Computed values

## am-InGaZnO4, Ga atom (bonded to 4 O; 3.52 Å from the defect) at an O vacancy holding one H (charge -1; as H on metal; the missing O was bonded to 3 In and 1 Zn; nearest metals Zn at 1.6 Å, In at 1.9 Å, In at 2.4 Å, In at 2.4 Å and Ga at 3.5 Å)
r2SCAN results
remark: such values missed their lab check; a learned potential made the glass; metals trap two of the electrons, and in HSE06 such forms are almost never as stable as charge +1
gallium-71 quadrupolar coupling C_Q: 13.1 MHz
EFG asymmetry parameter η: 0.87

## NH on S's site in free-standing monolayer 2H-MoS2
r²SCAN+rVV10 results
remark: not checked against measurements
formation energy when neutral (from N2 gas, H2 gas and α-S): 0.08 eV

## elementary step MoO(CH3)Cl* + * → Mo(CH3)Cl* + O* on Mo(110)
harmonic transition-state theory on r²SCAN+rVV10//rev-vdW-DF2 results
remark: the same calculation in rev-vdW-DF2 missed its lab check on barriers
lg(k_fwd/s⁻¹) at 200 °C: 10.0
lg(k_fwd/s⁻¹) at 300 °C: 10.6
lg(k_fwd/s⁻¹) at 400 °C: 11.0
log₁₀(k_−1/s⁻¹), reverse step, per site with θ = 1 for each reacting adsorbate, T = 300 °C: 4.5

## clean (0001) surface of ruthenium, reaction [C2H5S]* + Ru(EtCp)2 → EtCp* + [C2H5S]Ru(EtCp) (Ru(EtCp)2 = bis(ethylcyclopentadienyl)ruthenium) at a full inhibitor layer of ethanethiol (bound by EtSH → C2H5S* + ½ H2; 6.3 per nm²), 1.57 nm² of surface per supercell
r²SCAN+rVV10 results
remark: not checked against measurements; a structure isn't fully relaxed; an inhibitor lifts off the surface, over an unknown barrier; from a constrained structure, not a true saddle
apparent barrier (transition state vs. separated reactants): 5.39 eV
activation energy Ea referenced to the adsorbed state: 6.10 eV